DFT results

polar o-phase (Pca21) Hf₀.₅Zr₀.₅O₂ (010) film with 6 layers of metal ions and vacuum on both sides, polar axis c, Hf and Zr in alternate planes, 2×1 cell, bare, doped with 1 La for Hf and 1 interstitial H per 53 Å² cell, dopants in the outermost cation layer
functional: LDA on r2SCAN+rVV10 geometries
remark: not checked against measurements
solution energy (taking up hexagonal La2O3 and H2O and giving off monoclinic HfO2): -2.337 eV per La
change on doping in the vacuum-level step (face near the dopants minus far face): -1.70 eV

polar o-phase (Pca21) ZrO₂ (111) film with 6 layers of metal ions and vacuum on both sides, polar axis c, 1×2 cell, with 2 × (OH⁻ added on the positive face and H⁺ added on the negative face), doped with 2 La for Zr and 1 O vacancy per 92 Å² cell, dopants in the middle layers
functional: LDA on r2SCAN+rVV10 geometries
remark: not checked against measurements
solution energy (taking up hexagonal La2O3 and giving off monoclinic ZrO2): 0.395 eV per La